First-principles data

Crystal; Symmetry; Theory; Remark; Absorption threshold for vertical transitions at α = 1 μm⁻¹ [eV]; Theoretical blueshift of the absorption onset from the bandgap [eV]; Absorption threshold for vertical transitions at α = 10 μm⁻¹ [eV]; α_direct at λ = 589 nm [per μm]; Ideal PCE at 0.5 μm absorber thickness (direct transitions only) [%]
Ba2SeCl2; P-3m1; r2SCAN+rVV10 shifted to the HSE06 gap; -; 4.40; 0.12; 4.60; 0.00; 0.0
cesium gadolinium oxide CsGdO2; R-3m; r2SCAN shifted to the HSE06 gap; -; 4.14; 0.19; 5.77; 0.00; 0.0
TlSeO4; R-3; r2SCAN shifted to the HSE06 gap; -; 4.08; 0.94; 4.27; 0.00; 0.0
Pb4(CO3)Cl6·H2O; P21/m; r2SCAN shifted to the HSE06 gap+SOC; -; 4.09; 0.11; 4.40; 0.00; 0.0
barium calcium magnesium chloride BaCa2MgCl8; P2/m; r2SCAN+rVV10 shifted to the HSE06 gap; -; 6.56; 0.24; 7.23; 0.00; 0.0
C6H18Cl2N2O4; P1; r2SCAN+rVV10 shifted to the HSE06 gap; -; 6.68; 0.17; 7.86; 0.00; 0.0
Sr2Ga2F10·H2O; Cmce; r2SCAN shifted to the HSE06 gap; -; 8.52; 0.38; 9.16; 0.00; 0.0
CrCmO3; Pnma; r2SCAN+U shifted to the HSE06 gap; -; 4.54; 0.22; 5.05; 0.00; 0.0
K2Bi(CO3)(PO4); P21/m; r2SCAN shifted to the HSE06 gap+SOC; -; 4.56; 0.06; 4.56; 0.00; 0.0
NiCu2SiO5; C2/m; r2SCAN+U shifted to the HSE06 gap; -; 3.60; 0.06; 3.86; 0.00; 0.8
TaCsSBr4; C2; r2SCAN+rVV10 shifted to the HSE06 gap; -; 3.32; 0.25; 3.85; 0.00; 2.0
GaBa3Se4Cl; Pnma; r2SCAN+rVV10 shifted to the HSE06 gap; -; 3.82; 0.12; 4.18; 0.00; 0.3
CsAg2YBr6; R3; r2SCAN+rVV10 shifted to the HSE06 gap; -; 4.08; 0.89; 4.28; 0.00; 0.3
PbH3SBr3; Cm; r2SCAN+rVV10 shifted to the HSE06 gap; -; 3.77; 0.23; 3.94; 0.00; 0.3
VLiTe3O12; P2; r2SCAN shifted to the HSE06 gap; -; 3.34; 0.15; 3.62; 0.00; 2.1
CuRe2N4H12O8; P-1; r2SCAN+rVV10 shifted to the HSE06 gap; -; 4.02; 0.15; 4.72; 0.00; 0.0
potassium thallium scandium fluoride KTl2Sc3F12; R-3m; r2SCAN shifted to the HSE06 gap+SOC; -; 6.72; 0.18; 6.79; 0.00; 0.0
CaH2P2O7; C2/c; r2SCAN shifted to the HSE06 gap; -; 8.17; 0.47; 9.38; 0.00; 0.0
(C4H6O2N2)(C4H4O4); P-1; r2SCAN+rVV10 shifted to the HSE06 gap; -; 4.34; 0.39; 5.25; 0.00; 0.0
C16H20CuN4O6; P-1; r2SCAN+rVV10 shifted to the HSE06 gap; -; 4.51; 1.00; 4.66; 0.00; 0.0
thulium actinium neptunium oxide TmAcNpO6; P-31c; r2SCAN shifted to the HSE06 gap; 4f levels left out; 3.97; 0.04; 4.91; 0.00; 0.0
lithium gallium protactinium chloride LiGaPaCl6; P-31c; r2SCAN+rVV10 shifted to the HSE06 gap; -; 4.57; 1.21; 5.33; 0.00; 0.5
RbPaBr5; C2/c; r2SCAN+rVV10 shifted to the HSE06 gap; -; 4.44; 1.22; 5.82; 0.00; 0.2
Na3MgIn3Br8; R-3m; r2SCAN+rVV10 shifted to the HSE06 gap; -; 3.74; 0.89; 3.80; 0.00; 0.3